| crystal | system | theory | remark | quadrupole coupling C_Q of ⁶⁷Zn [MHz] | field-gradient asymmetry η |
|---|---|---|---|---|---|
| amorphous mixed oxide of indium, gallium and zinc in the atomic proportions 1:3:6 | Zn atom (bonded to 4 O; 3.42 Å from the defect) at interstitial H (charge -1; as a hydroxyl; nearest metals Zn at 2.4 Å, Ga at 2.4 Å, Zn at 2.6 Å, Ga at 2.9 Å and Zn at 3.2 Å) | r2SCAN | such values missed their lab check; a learned potential made the glass; it may ionize in a larger cell; metals trap two of the electrons, and in HSE06 such forms are almost never as stable as charge +1; the sign means little, as η is near 1 | -19.3 | 0.91 |